Simulation summary

With GGA-PBEsol, we obtain for VTa2NbC4 [R3m] a near-Fermi-level density of states (DOS, window half-width ≈ 0.4 eV) of 0.393 states/eV per atom. Calculations on Ti3AlB4 [Pmmm] with HSE yield a near-Fermi-level density of states (DOS, window half-width ≈ 0.4 eV) of 0.312 states/eV per atom. With GGA-PBEsol, we obtain for a neutral platinum vacancy in PtPd3Sb [C2/m] (30 atoms per supercell) a near-Fermi-level density of states (DOS, window half-width ≈ 0.4 eV) of 0.675 states/eV per atom. With HSE, we obtain for substitutional lead on the silver site in La4Pt3Ag [Pmm2] (1-in-4 replacement) a near-Fermi-level density of states (DOS, window half-width ≈ 0.4 eV) of 0.618 states/eV per atom. With HSE, we obtain for a neutral Al vacancy in Ni3CuAl2 [Cmmm] (36-atom cell) a near-Fermi-level density of states (DOS, window half-width ≈ 0.4 eV) of 0.302 states/eV per atom. Calculations on a neutral germanium interstitial in La6GeAs3S2 [P-1] (36 atoms per supercell) with BEEF-vdW yield a near-Fermi-level density of states (DOS, window half-width ≈ 0.4 eV) of 0.368 states/eV per atom. Calculations on substitutional arsenic on the tellurium site (site 2 of 2) in NbWSe3Te [P3m1] (1-in-6 replacement) with OFR2 yield a near-Fermi-level density of states (DOS, window half-width ≈ 0.4 eV) of 0.560 states/eV per atom. Calculations on a neutral hafnium vacancy in Hf2IrAl3 [R-3m] (24 atoms per supercell) with HSE yield a near-Fermi-level density of states (DOS, window half-width ≈ 0.4 eV) of 0.485 states/eV per atom. With GGA-PBEsol, we obtain for ordered NbNiGe0.5Si0.5 [P4mm] a near-Fermi-level density of states (DOS, window half-width ≈ 0.4 eV) of 0.700 states/eV per atom. With r²SCAN, we obtain for a neutral oxygen interstitial defect in CuZn15 [P-6m2] (48 atoms per supercell) a near-Fermi-level density of states (DOS, window half-width ≈ 0.4 eV) of 0.181 states/eV per atom. With r²SCAN+SOC, we obtain for Pb substituting for Mg in Ba2MgAl7 [P-4m2] (1 in 4) a near-Fermi-level density of states (DOS, window half-width ≈ 0.4 eV) of 0.267 states/eV per atom. With BEEF-vdW, we obtain for ordered Hf0.5Ti0.5NbGe [Fmm2] a near-Fermi-level density of states (DOS, window half-width ≈ 0.4 eV) of 0.568 states/eV per atom. Calculations on LaIr6Sn4 [P-6m2] with r²SCAN yield a near-Fermi-level density of states (DOS, window half-width ≈ 0.4 eV) of 0.440 states/eV per atom. With HSE, we obtain for a neutral Te vacancy (site 3 of 4) in WMo2VTe8 [Pmm2] (24-atom cell) (remark: doubtful: the cell, or its vacuum, may be too small for this result) a near-Fermi-level density of states (DOS, window half-width ≈ 0.4 eV) of 0.166 states/eV per atom, a spin polarization P close to the Fermi level of 9.35 %, a total spin moment m_s of the cell of 1.578 μ_B and a largest local magnetic moment (spin contribution) of 1.990 μ_B. Calculations on substitutional tungsten on the chromium site in Y2CrMoCSi2 [Cm] (1-in-4 replacement) with BEEF-vdW yield a near-Fermi-level density of states (DOS, window half-width ≈ 0.4 eV) of 0.407 states/eV per atom. With r²SCAN-L, we obtain for Cr2MoAu12 [I4/m] a near-Fermi-level density of states (DOS, window half-width ≈ 0.4 eV) of 0.556 states/eV per atom, a spin polarization P close to the Fermi level of 44.76 % and a largest local magnetic moment (spin contribution) of 3.757 μ_B.